Simulation summary

1. orthorhombic Cs₂H₂FI₃ (No. 42): HSE density 3.375 g/cm³, mean distance to the nearest neighbour 2.225 Å, lattice constant a 9.761 Å, lattice constant b 11.55 Å, lattice constant c 11.66 Å, mean distance from the I site to its first shell of neighbours 2.059 Å
2. orthorhombic ordered Zn₀.₂₅Hg₀.₇₅Se₀.₅Te₀.₅ (No. 35): GGA-PBEsol density 7.514 g/cm³, mean distance to the nearest neighbour 2.594 Å, lattice constant a 8.744 Å, lattice constant b 8.823 Å, lattice constant c 6.189 Å, mean distance from the Zn site to its 4 nearest neighbours 2.554 Å
3. tetragonal MgScPt (No. 107): r²SCAN density 7.846 g/cm³, mean distance to the nearest neighbour 2.783 Å, lattice constant a 3.440 Å, lattice constant c 9.453 Å, mean distance from the Pt site to its 8 nearest neighbours 2.814 Å
4. trigonal Sn₂ZrS₄Te₂ (No. 156): rVV10 density 4.985 g/cm³, mean distance to the nearest neighbour 2.707 Å, lattice constant a 3.841 Å, lattice constant c 18.57 Å, mean distance from the Sn site to its first shell of neighbours 2.657 Å
5. triclinic YIn₂ScO₆ (No. 1): GGA-PBEsol density 5.793 g/cm³, mean distance to the nearest neighbour 2.113 Å, lattice constant a 6.397 Å, lattice constant b 6.409 Å, lattice constant c 6.434 Å, mean distance from the In site to its 6 nearest neighbours 2.211 Å
6. monoclinic vanadium(III) oxide chloride (No. 12): rVV10 density 3.460 g/cm³, mean distance to the nearest neighbour 2.109 Å, lattice constant a 11.23 Å, lattice constant b 3.277 Å, lattice constant c 5.748 Å, β of the conventional cell 111.7 ° [expt.: VOCl (Pmmn): density = 3.45 g/cm³ (X-ray density)]
7. tetragonal Ag₂Al (No. 139): r²SCAN density 8.219 g/cm³, mean distance to the nearest neighbour 2.736 Å, lattice constant a 3.288 Å, mean distance from the Ag site to its 14 nearest neighbours 2.963 Å [expt.: Ag2Al (Mg type (hP2), P63/mmc): density = 8.12 g/cm³]
8. tetragonal ordered In₀.₄Ga₀.₂Al₀.₄As (No. 119): r²SCAN density 4.842 g/cm³, mean distance to the nearest neighbour 2.503 Å, lattice constant a 4.127 Å, lattice constant c 29.31 Å, mean distance from the As site to its 4 nearest neighbours 2.533 Å
9. tetragonal Ba₂CaAl (No. 123): r²SCAN density 3.166 g/cm³, mean distance to the nearest neighbour 3.714 Å, lattice constant a 4.210 Å, lattice constant c 10.11 Å, mean distance from the Ba site to its 13 nearest neighbours 4.012 Å
10. hexagonal Ta₃RuN₄ (No. 187): r²SCAN density 13.51 g/cm³, mean distance to the nearest neighbour 2.170 Å, lattice constant a 2.943 Å, lattice constant c 11.46 Å, mean distance from the Ru site to its 6 nearest neighbours 2.334 Å
11. pyrite-type Ir₃Te₈ (No. 148): r²SCAN density 9.668 g/cm³, mean distance to the nearest neighbour 2.672 Å, lattice constant a 9.257 Å, lattice constant c 11.09 Å, mean distance from the Te site to its first shell of neighbours 2.745 Å
12. monoclinic ordered Ge₀.₅Sn₀.₅O₂ (No. 14): r²SCAN density 6.647 g/cm³, mean distance to the nearest neighbour 1.911 Å, lattice constant a 5.455 Å, lattice constant b 4.620 Å, lattice constant c 5.468 Å, β of the conventional cell 112.2 °
13. tetragonal Ba₃CaN₂O (No. 123): r²SCAN density 4.782 g/cm³, mean distance to the nearest neighbour 2.530 Å, lattice constant a 4.004 Å, lattice constant c 10.74 Å, mean distance from the Ca site to its 2 nearest neighbours 2.289 Å
14. rhombohedral barium carbodiimide (No. 166): r²SCAN density 3.602 g/cm³, mean distance to the nearest neighbour 1.629 Å, lattice constant a 4.300 Å, lattice constant c 15.32 Å, mean distance from the Ba site to its 6 nearest neighbours 2.811 Å [expt.: BaCN2 (orthorhombic, Pn21a or Pnma): density = 3.11 g/cm³ (single crystal, X-ray density, X-ray diffraction)]
15. half-Heusler TiIrAs: r²SCAN density 10.16 g/cm³, mean distance to the nearest neighbour 2.557 Å, lattice constant a 5.905 Å, mean distance from the Ir site to its 8 nearest neighbours 2.557 Å
16. orthorhombic LaLuAg₂Cu₂Zn₆ (No. 44): r²SCAN density 8.428 g/cm³, mean distance to the nearest neighbour 2.643 Å, lattice constant a 5.225 Å, lattice constant b 8.611 Å, lattice constant c 9.188 Å, mean distance from La to its 18 nearest neighbours 3.302 Å
17. hexagonal Hf₄AlPC₂ (No. 187): r²SCAN density 10.40 g/cm³, mean distance to the nearest neighbour 2.425 Å, lattice constant a 3.343 Å, lattice constant c 13.13 Å, mean distance from the Al site to its 12 nearest neighbours 3.168 Å
18. tetragonal Sb₂CrO₂Te₃ (No. 139): r²SCAN density 6.873 g/cm³, mean distance to the nearest neighbour 2.495 Å, lattice constant a 3.901 Å, lattice constant c 22.56 Å, mean distance from the Te site to its first shell of neighbours 2.732 Å
19. Ca2La4Ge2ON (I4/mmm): r²SCAN density 5.643 g/cm³, mean distance to the nearest neighbour 2.630 Å, lattice constant a 7.074 Å, lattice constant c 9.539 Å, mean distance from the Ge site to its 12 nearest neighbours 3.483 Å
20. rhombohedral InAl₂ (No. 166): r²SCAN density 4.040 g/cm³, lattice constant a 4.292 Å, lattice constant c 13.04 Å, mean distance from the Al site to its 7 nearest neighbours 2.839 Å
21. orthorhombic ordered W₀.₅Mo₀.₅Ru (No. 47): r²SCAN density 13.60 g/cm³, mean distance to the nearest neighbour 2.736 Å, lattice constant a 2.780 Å, lattice constant b 3.806 Å, lattice constant c 5.563 Å, mean distance from the Ru site to its 12 nearest neighbours 2.751 Å
22. rhombohedral KBiSeTe (No. 160): r²SCAN density 5.582 g/cm³, mean distance to the nearest neighbour 3.113 Å, lattice constant a 4.422 Å, lattice constant c 23.96 Å, mean distance from the K site to its 6 nearest neighbours 3.431 Å
23. Rb2HfCl6 (R-3): GGA-PBEsol density 3.625 g/cm³, mean distance to the nearest neighbour 2.686 Å, lattice constant a 7.142 Å, lattice constant c 17.49 Å, mean distance from the Hf site to its 6 nearest neighbours 2.441 Å
24. monoclinic ScHf₃Zr (No. 8): r²SCAN density 9.762 g/cm³, mean distance to the nearest neighbour 3.150 Å, lattice constant a 10.06 Å, lattice constant b 4.485 Å, lattice constant c 7.125 Å, β of the conventional cell 134.7 °